First-principles data

YTeH in P-6m2, No. 187, uniaxial strain ε = -1.2% along [0001] by r²SCAN+rVV10 -> calculated direct gap E_g,dir 1.844 eV
CrVNb4 in Amm2, No. 38 by r2SCAN meta-GGA -> atomic volume 16 Å^3/atom
AlAsO4 in P3121, +0.75% biaxial strain in the (0001) plane by r2SCAN meta-GGA -> strain energy E_s 0.324 meV per atom, mean in-plane normal stress in the tension-positive convention 0.497 GPa
NbGaO4 in F-43m, No. 216, uniaxial strain ε = +0.75% along [110] by LAK -> strain energy E_s 0.249 meV per atom, uniaxial stress σ (positive in tension) 0.449 GPa
Ca3SeC3 in Cmmm, No. 65, uniaxial strain ε = +1% along [010] by PET-MAD-S 1.6+D3(BJ) (machine-learned potential) -> lowest optical phonon frequency at Γ (imaginary shown as negative) 51.86 1/cm
BiCdKCl6 in P312, No. 149 by HSE06 hybrid DFT -> C33 12.97 GPa, C44 5.55 GPa, Poisson's ratio (Hill) 0.320, polycrystalline longitudinal elastic wave velocity v_l 2.595 km/s, polycrystalline shear wave velocity 1.336 km/s, Debye temperature from elastic constants 139.7 K
HgSnCs2I6 in R-3, No. 148 by DFT (PBEsol) -> atomic volume 43 Å^3/atom
Mo3Al5 in Fmm2 by MACE-MPA-0 (machine-learned potential) -> lowest optical phonon frequency at Γ (imaginary shown as negative) 42.55 1/cm